DFT results

SCAN run on ordered Sr₀.₅Ca₀.₅Ag₂S₂ (C2/m) finished: electron effective mass = 0.19 m_e
DFT (PBEsol) run on Mg2Hg3Zn3S8 (P3m1) finished: electron effective mass = 0.11 m_e
DFT (PBEsol) run on vacancy-ordered double perovskite Cs2ZrBr6 (Fm-3m) (remark: doubtful) finished: electron effective mass = 1.48 m_e
SOGGA11 run on Pd1 S8 Sr1 V2 (P3̄) finished: electron effective mass = 0.73 m_e
HSE06 hybrid DFT run on BeHgCd2S4 (R3m) finished: electron effective mass = 0.18 m_e
r2SCAN+D3(BJ)-ATM run on Ba1 F6 Ta2 (P3̄1m) finished: electron effective mass = 0.24 m_e
mBEEF run on In1 Na5 O4 (P2/m) finished: electron effective mass = 0.32 m_e
DFT (PBEsol) run on As1 Cu6 N1 (Fm3̄m) finished: electron effective mass = 0.26 m_e
r2SCAN meta-GGA run on Au1 Ba2 Lu1 O6 (Fm3̄m) finished: electron effective mass = 0.44 m_e
DFT (PBEsol) run on Fr2Li3I4Br (C2/m) finished: electron effective mass = 0.29 m_e
WC run on Cs2HgSe (Fm-3m) finished: electron effective mass = 0.32 m_e
HSE06 hybrid DFT run on ordered Mg₀.₂₅Cd₀.₅Hg₀.₂₅O (Cmmm) finished: electron effective mass = 0.19 m_e